## C15 CuBe<sub>2</sub>, (331) slab
r2SCAN results
work function Φ: 4.44 eV

## rhombohedral Ti<sub>3</sub>C<sub>2</sub>Bi<sub>2</sub> [R-3m, #166], (0001) slab
r2SCAN+rVV10 results
work function Φ: 4.05 eV

## orthorhombic CoNi<sub>2</sub> [Cmcm, #63], (001) slab
r2SCAN results
work function Φ: 5.05 eV

## rhombohedral Li<sub>6</sub>Ti<sub>12</sub>Cu<sub>2</sub>B<sub>32</sub>Br [R-3m, #166], (0001) slab
r2SCAN results
work function Φ: 4.14 eV

## orthorhombic HfAl<sub>2</sub> [Cmmm, #65], (311) slab
r2SCAN results
work function Φ: 4.36 eV

## monoclinic Hf<sub>3</sub>ZrN<sub>2</sub> [C2/m, #12], (20-1) slab
r2SCAN results
work function Φ: 3.45 eV

## Hf2GaAl [P21/c], (10-1) surface
r2SCAN results
work function Φ: 4.55 eV

## cubic ScTiAl<sub>4</sub> [F-43m, #216], (100) slab
r2SCAN results
work function Φ: 3.66 eV